Calculated properties

compound, space group, system, theory, result
ordered CrW0.5Mo0.5N2, P3m1, "biaxial ε∥ = +0.8%, (0001) plane", PBE, strain along the (0001) plane normal -0.400 %
Pb2TiNbO6, P4/mmm, -1.5% uniaxial strain along [110], PBEsol, cell volume per atom 13 Å^3/atom